Computed values

Formula	Space group	System	Theory	Remark	Contact hyperfine coupling to the lithium-7 nucleus [MHz]	Lithium-7 axial hyperfine parameter (A∥ − a_iso)/2 [MHz]	e²qQ/h for ⁷Li [MHz]	Site spin magnetisation (Voronoi-cell integration) [electrons]
wurtzite zinc oxide	-	pair made of Mg on the Zn site and Li on the Zn site, charge 0, spin 1/2, about Cs symmetry, nucleus: Li with 3 O at 1.88 to 1.89 Å, part of the defect, 2.5 Å from the atom with the most spin	PBEsol on HSE06 geometries	another electronic state than HSE06's	-1.05	0.52	-0.27	0.001
monoclinic hafnium oxide	No. 14	pair made of a Li interstitial and Ba on the Hf site, charge 0, spin 1/2, about C1 symmetry, nucleus: Li with 4 O at 1.82 to 1.96 Å and 3 Hf at 2.63 to 2.72 Å, part of the defect, 2.88 Å from the atom with the most spin	PBEsol on HSE06 geometries	this charge is never the stable one	-1.31	1.50	-0.25	-0.002